First-principles data

compound & space group & system & functional & result \\
\hline
AsBiRb6 & P4/mmm & pressure: 4.5 GPa & PBE+D3(BJ) & calculated band gap 0.9 eV \\
GaIn3N6Sc2 & Cm & under biaxial strain of -1.2% in the (001) plane & DFT (LDA) & electron effective mass 0.24 electron masses \\
Co3Fe2Pd3 & Pmmm & - & EAM (force field) & bulk modulus 177 GPa \\
NaLaZr2O6 & Fm-3m & - & DFT-PBE & calculated smallest direct gap 2.566 eV \\
FeCoPtNi & Pmm2 & +1.6% uniaxial strain along [010], other dimensions held & DFT-PBE & density of states within about 0.2 eV of the Fermi level 0.994 states/eV per atom; mean Fermi velocity 2.809 10⁵ m/s; spin polarisation near the Fermi level -62.60 %; largest spin moment on one atom 2.776 μB \\
Al3GaInP5 & Imm2 & - & DFT-PBEsol & density 3.277 g/cm³; mean distance to the nearest neighbour 2.386 Å; lattice constant a 3.918 Å; lattice constant b 3.922 Å; lattice constant c 27.73 Å; mean distance from the P site to its 4 nearest neighbours 2.402 Å \\
ordered Hg0.5Mg0.5S & P3m1 & uniaxial strain ∥ [0001]: -1% & DFT-PBE & lowest optical phonon at the zone centre (negative if imaginary) 47.39 cm⁻¹ \\
monoclinic Ag2Te & - & under biaxial strain of +1.5% in the (001) plane & DFT-PBE & longest distance from Ag to its first shell of neighbours 3.234 Å; strain normal to the (001) plane -1.588 % \\
D023 Al3Hf & I4/mmm & - & optB86b-vdW & volume 17 Å³ per atom \\
BAl5P6 & Cm & - & GFN1-xTB (tight binding) & elastic Debye temperature 499.9 K \\
AgCl4Cu3 & P-43m & - & GFN1-xTB (tight binding) & shear modulus (Hill average) 10.11 GPa; Young's modulus (Hill average) 28.58 GPa; elastic constant C11 63.66 GPa; elastic constant C12 51.35 GPa; elastic constant C44 14.09 GPa \\
O6RuSnSr2 & P4/mmm & - & DFT-r2SCAN & magnetic moment 0.2 μB per atom \\
AsCaISr & Pmm2 & - & PET-OMat-S (machine-learned potential) & shear modulus (Hill average) 3.41 GPa; Young's modulus (Hill average) 9.66 GPa; Poisson's ratio (Hill average) 0.417; longitudinal speed of sound in a polycrystal 2.820 km/s; transverse speed of sound in a polycrystal 1.064 km/s; elastic Debye temperature 100.7 K \\
GeMgO2 & P4/nmm & - & rev-vdW-DF2 & hole mass (harmonic mean over directions) 1.149 m_e \\
Mn2CoNi5 & Pmmm & - & DFT-PBEsol & formation energy -0.1 eV per atom \\
Ge2NbSi2Ti3 & Pmmm & pressure: 16 GPa & DFT-PBEsol & volume 14 Å³ per atom \\